Calculated properties

Q: What does TM give for a neutral P vacancy (site 1 of 4) in PbP2O6 [P21/c] (72-atom cell)?
A: The total spin magnetic moment of the cell is 1 μB and the maximum site-projected spin moment is 0.442 μB.

Task: estimate the mBEEF result for the point defect In_Co in cubic AlCoMn2 [F-43m] (1 in 8).
Answer: total spin magnetic moment of the cell 67.97 μB and maximum site-projected spin moment 3.784 μB